Calculations on AuAgPt [C2/m, monoclinic] with DFT-r2SCAN yield a shear modulus of 39.6 GPa, a Young's modulus of 110 GPa, a Poisson ratio of 0.39, a density of 16.7 g/cm³, a hydrostatic bulk modulus of 165 GPa and a universal anisotropy index of 1.6.